Crystal	Symmetry	Case	Method	Remark	Result
diamond-cubic Ge	Fd-3m	Au on Ge's site, at the measured lattice, charge +1, atom: Ge with 1 Au at 2.41 Å and 3 Ge at 2.44 Å, 2.4 Å from the defect	HSE06 ΔSCF on r2SCAN geometries	such values missed their lab check; the ground state's spin is unsure; one k-point can split like atoms by about 0.3 eV; less sure, as charge may have moved towards the hole	Ge 2p core-level shift (CLS) referenced to the ideal bulk crystal -0.46 eV
wurtzite ZnO	P63mc	Ag on Zn's site next to Na on Zn's site, charge 0, spin 1, about Cs symmetry, nucleus: O with 3 Zn at 1.99 to 2.02 Å and 1 Ag at 2.10 Å, 2.1 Å from the atom with the most spin, mean of 2 alike	PBEsol on HSE06 geometries	-	isotropic hyperfine parameter a for ¹⁷O -12.8 MHz; anisotropic ¹⁷O hyperfine coupling constant b (A∥ = a + 2b) -15.5 MHz; C_Q(¹⁷O) -2.77 MHz; N↑ − N↓ in the atom's Voronoi cell 0.229 electrons
homogeneous gas reaction in which SnH3Cl and BH3 swap ligands to yield SnH4 and BH2Cl	-	-	transition-state theory with Eckart tunneling on r2SCAN-D4//ωB97X-D3(BJ)	not checked against measurements; overstated, as the saddle lies below the reactants	decadic logarithm of the reaction rate constant in cm³ per molecule per second at 100 °C in the high-pressure limit -12.2; decadic logarithm of the reaction rate constant in cm³ per molecule per second at 200 °C in the high-pressure limit -12.3; decadic logarithm of the reaction rate constant in cm³ per molecule per second at 300 °C in the high-pressure limit -12.3; decadic logarithm of the reaction rate constant in cm³ per molecule per second at 400 °C in the high-pressure limit -12.3
quartz (SiO2)	P3_221	nearest-neighbor O_i–Zr_Si pair, charge -1, spin 1/2, about C1 symmetry	PBEsol on HSE06 geometries	-	total spin population on the O atoms 1.02 electrons; total spin population on the Si atoms -0.01 electrons; total spin population on the Zr atoms -0.01 electrons
ZrC	Fm-3m	Si diffusion by exchange with a vacancy, on C's site, paired with a vacancy of C	RPBE on r2SCAN geometries	not checked against measurements	solute–vacancy binding energy (positive = attractive) 0.12 eV
clean Cu2O(111)	-	Cl atom (in Cl3Si; bonded to Si; one of 2 alike) of reacted SiCl4 (split into Cl3Si (on Cu and O) and Cl (on Cu)), coverage 0.81 per nm²	PBEsol ΔSCF on r2SCAN+rVV10 geometries	its lab check passed, but had no case like this; another termination may be more stable; the surface is metastable, as it has a lower form; includes a rearrangement of the slab; other products may be lower; less sure, as electrons probably drifted into a level that the hole pulls down	Cl 2p3/2 core ionization energy (relative to the vacuum level of the surface with no adsorbate, calibrated using one experimental peak) 205.49 eV
adsorbed SF6 on a bare monoclinic HfO2 (001) surface	-	coverage 0.95 per nm², intact	r2SCAN+rVV10	the surface is metastable, as it has a lower form	energy cost of deforming the surface to its adsorbed geometry 0.04 eV; E_def(adsorbate) 0.08 eV; interaction energy between the deformed adsorbate and the deformed surface -0.57 eV; nonlocal dispersion component of E_ads -0.29 eV
Si(100)-(2×1), with one H on each dimer atom	-	one impact of a neutral 50 eV Ar atom, incident at 55° from the normal, on a line that passes 1.07 Å from H 1.4 Å above the top and 1.85 Å from Si at the top, slab at 0 K	r2SCAN	not checked against measurements; a longer run might end differently; one trajectory, not a mean	net energy change of the relaxed slab plus any departed species at rest, relative to the pristine slab and the free projectile 10.05 eV
vacancy-compensated Be-doped Pca2₁ Hf0.5Zr0.5O2, Be on 3.12% of cation sites and vacancies on 1.56% of O sites	-	clamped to the polar phase's (001) plane at +2% biaxial strain, in its own lowest orientation, one quasi-random Zr16Hf15BeO63 cell	r2SCAN+rVV10	-	average Bader charge per Be atom 1.76 e; average Bader charge per Hf atom 2.73 e; average Bader charge per Zr atom 2.69 e; average Bader charge per O atom -1.36 e
the gas-phase ion-pair formation e⁻ + GaCl2(hmds) → GaCl(hmds)⁺ + Cl⁻ + e⁻	-	hmds: bis(trimethylsilyl)amido	r2SCAN-D4//ωB97X-D3(BJ)	not checked against measurements	reaction threshold energy from thermochemistry at 0 K 7.20 eV
amorphous indium-zinc oxide (1:5 In:Zn)	-	Zn atom (with a share of the trapped electrons; neighbours O at 2.01, 2.07 and 2.09 Å; nearest metal Zn at 2.61 Å; 1.6 Å from the defect) at an O vacancy (charge 0; the missing O was bonded to 4 Zn; nearest metals Zn at 1.6 Å, Zn at 1.7 Å, Zn at 1.8 Å, Zn at 2.0 Å and Zn at 3.4 Å)	LAK ΔSCF on r2SCAN geometries	not checked against measurements; a learned potential made the glass	Zn 2p core-level shift (CLS) from the mean Zn binding energy in the pristine film 0.21 eV
Co	Fm-3m	in tension along [100], other stresses relaxed	PBEsol	-	interatomic distance for the most elongated Co–Co neighbor pair under 0% tensile strain 2.452 Å; interatomic distance for the most elongated Co–Co neighbor pair under 1% tensile strain 2.460 Å; interatomic distance for the most elongated Co–Co neighbor pair under 2.5% tensile strain 2.473 Å; interatomic distance for the most elongated Co–Co neighbor pair under 5% tensile strain 2.495 Å; interatomic distance for the most elongated Co–Co neighbor pair under 7.5% tensile strain 2.519 Å; interatomic distance for the most elongated Co–Co neighbor pair under 10% tensile strain 2.544 Å